Computed values

[r²SCAN+rVV10] clean tungsten (110) surface, reaction MoCl5 → MoCl4* + Cl* at a full inhibitor layer of aniline (bound by aniline → C6H6N* + ½ H2; 2.0 per nm²), less one molecule per cell,, 1.48 nm² cell (remark: not checked against measurements): transition-state energy (relative to the separated reactants) = -7.03 eV, activation barrier (from the adsorbed state) = 0.18 eV, shift of the transition-state energy by the inhibitor (inhibited less uninhibited surface, each at its best site) = -0.27 eV, reaction energy (from the separated reactants to the adsorbed products) = -7.34 eV
[ωB97M-V//r²SCAN+rVV10] amorphous SiO2 with 4.1 OH per nm², reaction O-H* + MoOF4 → O-MoOF3* + HF at a full inhibitor layer of acetic acid (bound by AcOH + OH* → C2H3O2* + H2O; 3.4 per nm²), 1.45 nm² cell (remark: not checked against measurements; one patch of a glass that a learned potential made; the slab has a lower form): transition-state energy (relative to the separated reactants) = 0.81 eV, activation barrier (from the adsorbed state) = 1.90 eV, shift of the transition-state energy by the inhibitor (inhibited less uninhibited surface, each at its best site) = 1.23 eV, reaction energy (from the separated reactants to the adsorbed products) = -0.29 eV, reaction energy (from the separated reactants to the separated products) = 0.03 eV